| Crystal | Space group | Method | Bare plasma frequency ωpl [eV] | rms band velocity at the Fermi level [×10⁵ m/s] | Bulk resistivity × electron mean free path [×10⁻¹⁶ Ω m²] | Lowest Drude plasma frequency [eV] | Maximum plasma energy ħω_p [eV] | ρλ product along the best axis [×10⁻¹⁶ Ω m²] |
|---|---|---|---|---|---|---|---|---|
| SbAs (antimony arsenide) | R-3m, #166 | r2SCAN+rVV10 | 2.04 | 7.92 | 96.0 | 1.99 | 2.14 | 84.4 |